Computed values

Calculations on the first transition state in the aqueous cleavage of the Si-O bond of Si(OSiH3)F2-OSiH3 (a cluster model of SiO2) by HF2⁻ (3 further explicit waters, etchant at 1 mol/L, associative path; at this point: Si-F forms) with ωB97M-V/SMD//B3LYP-D4 yield a Wiberg bond index of the Si–O bond to the leaving group of 0.75, a charge of the central Si in Knizia's intrinsic atomic orbital scheme of 2.02 e, an IAO partial charge of the leaving oxygen atom of -1.01 e and a Wiberg bond index of the forming Si–F bond of 0.19.
Calculations on the first transition state in the aqueous cleavage of the Si-O bond of Si(OH)2-O in the ring Si(OH)2O(SiH2O)4 (a cluster model of SiO2) by water (3 further explicit waters, in pure water, associative path; at this point: Si-O forms) with ωB97M-V/SMD//B3LYP-D4 yield a Wiberg bond index of the Si–O bond to the leaving group of 0.62, a charge of the central Si in Knizia's intrinsic atomic orbital scheme of 1.89 e, an IAO partial charge of the leaving oxygen atom of -1.03 e and a Wiberg bond index of the forming Si–O bond of 0.24.
Calculations on the second transition state in the aqueous cleavage of the Si-O bond of Si(OH)F2-OSiH3 (a cluster model of SiO2) by F⁻ with NH4⁺ (3 further explicit waters, etchant at 1 mol/L, its parts already together, associative path; at this point: Si-O forms) with ωB97M-V/SMD//B3LYP-D4 yield a Wiberg bond index of the Si–O bond to the leaving group of 0.65, a charge of the central Si in Knizia's intrinsic atomic orbital scheme of 1.98 e, an IAO partial charge of the leaving oxygen atom of -1.03 e and a Wiberg bond index of the forming Si–O bond of 0.09.
With ωB97M-V/SMD//B3LYP-D4, we obtain for the second intermediate in the aqueous cleavage of the Si-O bond of Si(OH)2-O in the ring Si(OH)2O(SiH2O)4 (a cluster model of SiO2) by H3PO4 (3 further explicit waters, etchant at 1 mol/L, associative path; at this point: adduct) a Wiberg bond index of the Si–O bond to the leaving group of 0.32, a charge of the central Si in Knizia's intrinsic atomic orbital scheme of 1.88 e and an IAO partial charge of the leaving oxygen atom of -0.84 e.
With ωB97M-V/SMD//B3LYP-D4, we obtain for the third intermediate in the aqueous cleavage of the Si-O bond of SiF3-OB(OH)3⁻ (a cluster model of borosilicate glass) by F⁻ (3 further explicit waters, etchant at 1 mol/L, associative path; at this point: adduct) (remark: continuum solvation is poor at so high a charge) a Wiberg bond index of the Si–O bond to the leaving group of 0.41, a charge of the central Si in Knizia's intrinsic atomic orbital scheme of 1.96 e and an IAO partial charge of the leaving oxygen atom of -0.74 e.
Calculations on transition state 1 in the aqueous-phase Si–O scission of the SiO2 model cluster SiF3-OSiH3 by H2SO4 (3 further explicit waters, etchant at 1 mol/L, its parts already together, associative path; at this point: Si-O forms) with ωB97M-V/SMD//B3LYP-D4 yield a Wiberg bond index of the Si–O bond to the leaving group of 0.75, a charge of the central Si in Knizia's intrinsic atomic orbital scheme of 2.05 e, an IAO partial charge of the leaving oxygen atom of -1.01 e and a Wiberg bond index of the forming Si–O bond of 0.26.
Calculations on the solute SiF3-OSO2OH in liquid H2O (before any attack on the bond shown by the dash) with ωB97M-V/SMD//B3LYP-D4 yield a Wiberg bond index of the Si–O bond to the leaving group of 0.69, a charge of the central Si in Knizia's intrinsic atomic orbital scheme of 2.18 e, an IAO partial charge of the leaving oxygen atom of -0.94 e, an E(HOMO) of -12.368 eV and a LUMO level (possibly a diffuse orbital) of 0.474 eV.
Calculations on the first transition state in the aqueous cleavage of the Si-O bond of Si(OH)3-OHf(OH)3 (a cluster model of a silicate of Hf) by HF (3 further explicit waters, etchant at 1 mol/L, associative path; at this point: Si-F forms) with ωB97M-V/SMD//B3LYP-D4 yield a Wiberg bond index of the Si–O bond to the leaving group of 0.77, a charge of the central Si in Knizia's intrinsic atomic orbital scheme of 1.88 e, an IAO partial charge of the leaving oxygen atom of -0.97 e and a Wiberg bond index of the forming Si–F bond of 0.27.
Calculations on the second transition state in the aqueous cleavage of the Si-O bond of Si(CH3)3-OSiH3 (a cluster model of a low-k organosilicate) by water (helped by ethylenediamine) (3 further explicit waters, etchant at 1 mol/L, associative path; at this point: Si-O breaks) with ωB97M-V/SMD//B3LYP-D4 yield a Wiberg bond index of the Si–O bond to the leaving group of 0.25, a charge of the central Si in Knizia's intrinsic atomic orbital scheme of 1.51 e and an IAO partial charge of the leaving oxygen atom of -1.04 e.
With ωB97M-V/SMD//B3LYP-D4, we obtain for the first intermediate in the aqueous cleavage of the Si-O bond of SiF2-O in the ring SiF2O(SiH2O)3 (a cluster model of SiO2) by HF with H3O⁺ (3 further explicit waters, etchant at 1 mol/L, its parts already together, associative path; at this point: adduct) a Wiberg bond index of the Si–O bond to the leaving group of 0.64, a charge of the central Si in Knizia's intrinsic atomic orbital scheme of 2.00 e and an IAO partial charge of the leaving oxygen atom of -0.99 e.
Calculations on the first intermediate in the aqueous cleavage of the Si-O bond of Si(OH)3-OH by HF with acetic acid (3 further explicit waters, etchant at 1 mol/L, its parts already together, associative path; at this point: adduct) with ωB97M-V/SMD//B3LYP-D4 yield a Wiberg bond index of the Si–O bond to the leaving group of 0.54, a charge of the central Si in Knizia's intrinsic atomic orbital scheme of 1.92 e, an IAO partial charge of the leaving oxygen atom of -0.88 e and a bond order (Wiberg) of the new Si–F linkage of 0.49.
Calculations on the first transition structure for hydrolytic Si–O bond scission aided by HF in Si(OH)2F-OSiH3 (a molecular model of SiO2) in aqueous medium (3 further explicit waters, etchant at 1 mol/L, associative path; at this point: Si-O forms and H transfer) with ωB97M-V/SMD//B3LYP-D4 yield a Wiberg bond index of the Si–O bond to the leaving group of 0.68, a charge of the central Si in Knizia's intrinsic atomic orbital scheme of 1.92 e, an IAO partial charge of the leaving oxygen atom of -1.03 e and a Wiberg bond index of the forming Si–O bond of 0.38.
With ωB97M-V/SMD//B3LYP-D4, we obtain for the third intermediate in the aqueous cleavage of the Si-O bond of Si(CH2Cl)(OH)2-OSiH3 (a cluster model of a low-k film or a silane's monolayer) by HF with H3O⁺ (3 further explicit waters, etchant at 1 mol/L, its parts already together, associative path; at this point: adduct) a Wiberg bond index of the Si–O bond to the leaving group of 0.33, a charge of the central Si in Knizia's intrinsic atomic orbital scheme of 1.83 e, an IAO partial charge of the leaving oxygen atom of -0.84 e and a bond order (Wiberg) of the new Si–F linkage of 0.54.
With ωB97M-V/SMD//B3LYP-D4, we obtain for the third transition state in the aqueous cleavage of the Si-O bond of Si(OH)2-O in the ring Si(OH)2O(SiH2O)2 (a cluster model of strained SiO2) by H3PO4 (3 further explicit waters, etchant at 1 mol/L, associative path; at this point: Si-O breaks and 2 H transfers) a Wiberg bond index of the Si–O bond to the leaving group of 0.36, a charge of the central Si in Knizia's intrinsic atomic orbital scheme of 1.88 e and an IAO partial charge of the leaving oxygen atom of -0.91 e.
With ωB97M-V/SMD//B3LYP-D4, we obtain for the third transition state in the aqueous cleavage of the Si-O bond of Si(OSiH3)(OH)F-OSiH3 (a cluster model of SiO2) by water (helped by H3PO4) (3 further explicit waters, etchant at 1 mol/L, associative path; at this point: H transfer) a Wiberg bond index of the Si–O bond to the leaving group of 0.43, a charge of the central Si in Knizia's intrinsic atomic orbital scheme of 1.92 e and an IAO partial charge of the leaving oxygen atom of -0.91 e.
With ωB97M-V/SMD//B3LYP-D4, we obtain for the second transition state in the aqueous cleavage of the Si-O bond of Si(CH=CH2)(OH)2-OSiH3 (a cluster model of a low-k film or a silane's monolayer) by water (3 further explicit waters, in pure water, associative path; at this point: Si-O breaks and H transfer) a Wiberg bond index of the Si–O bond to the leaving group of 0.40, a charge of the central Si in Knizia's intrinsic atomic orbital scheme of 1.77 e and an IAO partial charge of the leaving oxygen atom of -0.93 e.
Calculations on the third transition state in the aqueous cleavage of the Si-O bond of SiF3-OSi(OH)F2 (a cluster model of SiO2) by HF2⁻ (3 further explicit waters, etchant at 1 mol/L, associative path; at this point: Si-O breaks and H transfer) with ωB97M-V/SMD//B3LYP-D4 yield a Wiberg bond index of the Si–O bond to the leaving group of 0.04, a charge of the central Si in Knizia's intrinsic atomic orbital scheme of 2.09 e and an IAO partial charge of the leaving oxygen atom of -0.93 e.
With ωB97M-V/SMD//B3LYP-D4, we obtain for the third intermediate in the aqueous cleavage of the Si-O bond of SiF3-OB(OH)3⁻ (a cluster model of borosilicate glass) by water (helped by H3PO4) (3 further explicit waters, etchant at 1 mol/L, associative path; at this point: adduct) a Wiberg bond index of the Si–O bond to the leaving group of 0.43, a charge of the central Si in Knizia's intrinsic atomic orbital scheme of 2.02 e and an IAO partial charge of the leaving oxygen atom of -0.72 e.
With ωB97M-V/SMD//B3LYP-D4, we obtain for the second intermediate in the aqueous cleavage of the Si-O bond of Si(CH3)(OH)2-OH (a cluster model of a low-k organosilicate) by HF with H3O⁺ (3 further explicit waters, etchant at 1 mol/L, its parts already together, associative path; at this point: adduct) a Wiberg bond index of the Si–O bond to the leaving group of 0.34, a charge of the central Si in Knizia's intrinsic atomic orbital scheme of 1.84 e, an IAO partial charge of the leaving oxygen atom of -0.71 e and a bond order (Wiberg) of the new Si–F linkage of 0.51.
Calculations on the fourth transition state in the aqueous cleavage of the Si-O bond of Si(OH)3-OAl(OH)3⁻ (a cluster model of a silicate of Al) by HF with H3O⁺ (3 further explicit waters, etchant at 1 mol/L, its parts already together, associative path; at this point: H transfer) with ωB97M-V/SMD//B3LYP-D4 yield a Wiberg bond index of the Si–O bond to the leaving group of 0.44, a charge of the central Si in Knizia's intrinsic atomic orbital scheme of 1.93 e and an IAO partial charge of the leaving oxygen atom of -0.88 e.
Calculations on the first intermediate in the aqueous cleavage of the Si-O bond of SiF3-OSiH3 (a cluster model of SiO2) by HF with acetic acid (3 further explicit waters, etchant at 1 mol/L, its parts already together, associative path; at this point: adduct) with ωB97M-V/SMD//B3LYP-D4 yield a Wiberg bond index of the Si–O bond to the leaving group of 0.70, a charge of the central Si in Knizia's intrinsic atomic orbital scheme of 2.04 e and an IAO partial charge of the leaving oxygen atom of -1.02 e.
With ωB97M-V/SMD//B3LYP-D4, we obtain for the second transition state in the aqueous cleavage of the Si-O bond of SiF2-O in the ring SiF2O(SiH2O)3 (a cluster model of SiO2) by F⁻ (3 further explicit waters, etchant at 1 mol/L, associative path; at this point: Si-O forms) a Wiberg bond index of the Si–O bond to the leaving group of 0.62, a charge of the central Si in Knizia's intrinsic atomic orbital scheme of 1.97 e, an IAO partial charge of the leaving oxygen atom of -1.00 e and a Wiberg bond index of the forming Si–O bond of 0.07.
Calculations on the first transition state in the aqueous cleavage of the Si-O bond of Si(OH)3-OSiH3 (a cluster model of SiO2) by HF with acetic acid (3 further explicit waters, etchant at 1 mol/L, its parts already together, associative path; at this point: Si-F forms) with ωB97M-V/SMD//B3LYP-D4 yield a Wiberg bond index of the Si–O bond to the leaving group of 0.66, a charge of the central Si in Knizia's intrinsic atomic orbital scheme of 1.91 e, an IAO partial charge of the leaving oxygen atom of -1.03 e and a Wiberg bond index of the forming Si–F bond of 0.20.
With ωB97M-V/SMD//B3LYP-D4, we obtain for the second transition state in the aqueous cleavage of the Si-O bond of SiF3-OSi(CH3)3 (a cluster model of a silylated oxide or low-k film) by acid hydrolysis with H3O⁺ (3 further explicit waters, etchant at 1 mol/L, associative path; at this point: H transfer) a Wiberg bond index of the Si–O bond to the leaving group of 0.67, a charge of the central Si in Knizia's intrinsic atomic orbital scheme of 2.04 e and an IAO partial charge of the leaving oxygen atom of -0.98 e.